| compound | space group | system | functional | remark | result |
|---|---|---|---|---|---|
| Ti5Si3 | P63/mcm, hexagonal | Ta at the Ti position, energetically preferred site among the inequivalent ones | PBEsol on r²SCAN geometries | not checked against measurements | heat of solution of tantalum (references: bulk Ta and bulk Ti) 0.30 eV |
| zinc-blende InP | - | N interstitial defect | hybrid DFT (HSE06) | a lower state may be missing; this method missed its lab check on levels | zero-phonon line (ZPL) for electron capture at q = +1 0.89 eV; reorganization energy for electron capture by the q = +1 defect 0.89 eV |
| Ba-doped m-Hf0.5Zr0.5O2 (P21/c), 3.12 cat% Ba, with 1.56% compensating O vacancies | - | fully relaxed, single Zr16Hf15BaO63 SQS | hybrid DFT (HSE06) | not checked against measurements | calculated band-gap energy (counting any defect levels) 5.40 eV |
| gaseous GaO2 | - | name: gallium dioxide | ωB97M-V without VV10//ωB97X-D3(BJ) | - | electric dipole moment 2.77 D |
| an O vacancy with added F near the interface of amorphous HfO2 on amorphous SiO2 | - | 0.3 Å into the amorphous HfO2 from interface 1 | hybrid DFT (HSE06) | one site in one model | net magnetic moment (spin only) in charge state 0 1 μB; nearest-neighbor distance of the F atom, to Hf, charge state 0 2.074 Å; IAO partial charge on F (charge state 0) -0.49 e; largest Hirshfeld-projected spin on any one atom, an Si atom, charge state 0 0.52 μB |
| amorphous gallium zinc oxide with an atomic Ga:Zn ratio of 1:1 | - | 36 Zn atoms, sample 1, generated by quenching, no defect introduced | DFT (r2SCAN) | not checked against measurements; a learned potential made the glass | average initial-state Zn 1s binding energy shift of the 29 atoms coordinated by 4 O, relative to the average over all Zn atoms 0.01 eV; average initial-state Zn 1s binding energy shift of the 7 atoms coordinated by 5 O, relative to the average over all Zn atoms -0.05 eV |
| isolated neutral B–Rb atom pair | - | lowest-energy state found, with respect to the isolated atoms | scalar-relativistic CCSD(T) | not checked against measurements | interaction energy ΔE_int at 0.4 Å 811.6 eV; interaction energy ΔE_int at 0.45 Å 590.5 eV; interaction energy ΔE_int at 0.5 Å 440.1 eV; interaction energy ΔE_int at 0.6 Å 261.8 eV; interaction energy ΔE_int at 0.7 Å 166.2 eV; interaction energy ΔE_int at 0.8 Å 108.3 eV |
| atomic Al adsorbed on Al-terminated RuAl(100) precovered with 20.5 O per nm² | - | surface cell area 1.07 nm² | r²SCAN+rVV10//rev-vdW-DF2 | the same calculation in rev-vdW-DF2 missed its lab check on clean surfaces; the surface itself rearranges; an adsorbed state may be short-lived; the layer has a lower arrangement that the search missed; may include a further rebuilding of the surface | formation energy with respect to Al(s) -2.95 eV; shift in adsorption energy vs. the clean surface (positive if weaker) -4.00 eV |
| amorphous InGaZnO_x (In/Ga/Zn molar ratio 2/1/2) | - | O atom (bonded to 2 In, 1 Ga and 1 Zn; to 1 In, 1 Ga and 2 Zn without the defect; 3.28 Å from the defect) at interstitial H (charge -1; as a hydroxyl; nearest metals Ga at 2.4 Å, Zn at 2.4 Å, Zn at 2.6 Å, Zn at 2.7 Å and Zn at 2.9 Å) | LAK on r²SCAN geometries | such values missed their lab check; a learned potential made the glass; metals trap two of the electrons, and in HSE06 such forms are almost never as stable as charge +1; includes a lasting rearrangement of the glass | ¹⁷O quadrupolar coupling constant C_Q 3.27 MHz |
| an extra Mg atom in amorphous sp²-bonded BN | - | mean over cells' lowest sites | DFT (r2SCAN) | not checked against measurements; the glass is a bond-switching model; a charge between them is left out, as it didn't stay on the guest | (2+/0) CTL above the VBM 0.49 eV |
| porous OSG (SiCOH) with CH3/Si = 2/3 (Si27C18O45H54 cell) | - | one N2 molecule, most favorable site in one cell, center to nearest glass atom 2.7 Å before insertion, shortest contact after insertion 2.78 Å for N–H, no thermal motion | r²SCAN+rVV10 | the glass is a bond-switching model | net molecular charge (Bader) -0.01 e; molecular bond length 1.112 Å; maximum displacement d_max of any glass atom 0.17 Å; glass strain energy 0.01 eV |
| near-interface oxygen vacancy in a-ZrO2/a-Al2O3 | - | 0.3 Å deep in the a-Al2O3 layer measured from interface 2, bonded to 1 Al and 2 Zr | DFT (r2SCAN) | one site in one model; the defect moves or rebonds away from this site; not converged with the cell's size; a lower structure may be missing; the same calculation in HSE06 missed its lab check | ε(+2/0) − E_VBM, a-ZrO2 3.90 eV |
| the aqueous cleavage of the Sn-O bond of Sn(CH3)(OH)2-OSn(OH)2CH3 (a cluster model of a tin-oxo resist) by HO2⁻ (keeping its O-O bond) | - | 3 further explicit waters, etchant at 1 mol/L, a path on which the metal first binds the new group | LC-ωPBE-D3(BJ)/SMD//B3LYP-D4 | this method missed its lab check; rough, as its top isn't a saddle; the metal has fewer neighbors than in many solids, so may react far more easily than its film; the metal may hold too few waters; ωB97M-V's barriers on metals are below measured ones; forms with a further bridge, which can be much lower, were left out | Gibbs energy of activation at 25 °C taken as the largest increase from the reactants or any preceding minimum 35.7 kJ/mol; lg(k/s⁻¹) per bond from Eyring theory at 25 °C and c(etchant) = 1 mol/L 6.5 |
| H-containing amorphous SiOCN (11 at.% H, simulated as Si40O40N18C10H14) | - | one Ar atom, most favorable site in one cell, center to nearest glass atom 2.83 Å before insertion, shortest contact after insertion 2.83 Å for Ar–H, no thermal motion | r²SCAN+rVV10 | the glass is a bond-switching model | rigid-host harmonic ω_max of the guest 50 1/cm; ω_harm of the guest (2nd highest mode, fixed host) 40 1/cm; 3rd largest harmonic wavenumber of the guest species with the host immobilized 20 1/cm |
| CN on Al/Rh-terminated RhAl(110) | - | - | rev-vdW-DF2 | this method missed its lab check | reaction energy to form it from the gases CH4, NH3 and H2 2.22 eV |
| Si(100)-2×1 saturated with one OH and one H per dimer (OH groups aligned on one side of the row) | - | band of the symmetric C-H stretch of CH3 bonded to C (3 modes per cell) at the reacting site after the step O-H* + Hf(NEtMe)4 → O-Hf(NEtMe)3* + HNEtMe, cell area 1.2 nm² | DFT (PBEsol) | the product may have lower forms | mean bond distance of the stretching bonds 1.103 Å |